r2SCAN, initial state alone gives La3NiN (Cmcm) (element: Ni) a site-averaged Ni 2p3/2 BE (initial-state approximation) of 852.34 eV and an initial-state ΔE_B of Ni 2p3/2 (max − min over sites) of 0.00 eV.